DFT results

With r2SCAN+rVV10, we obtain for an O vacancy near the a-SiO$_{2}$/monolayer-MoS$_{2}$ interface (layer: amorphous SiO$_{2}$, distance from interface 2: 6.5 Å, bonded atoms: 2 Si) (remark: one site in one model; a metastable level in HSE06; a nearby site is lower; a lower state of another sort isn't counted; includes a wider rearrangement of the stack; not converged with the cell's size; the same calculation in HSE06 missed its lab check) an E(+2/+1) − E$_{v}$, 1L-MoS$_{2}$ of 0.47 eV.
Calculations on a near-interface oxygen interstitial in a-Al$_{2}$O$_{3}$/ML-MoS$_{2}$ (2.1 Å into amorphous Al$_{2}$O$_{3}$ from interface 1, bonded to 1 Al + 1 O at charge +2 and to 2 Al + 1 H at charge -2) with TASK (remark: one site in one model; one charge is only metastable; the glass itself may hold the carrier; includes a wider rearrangement of the stack; not converged with the cell's size; an unsure charge correction; the same calculation in HSE06 missed its lab check) yield an E(+2/0) − E$_{v}$, 1L-MoS$_{2}$ of -0.05 eV.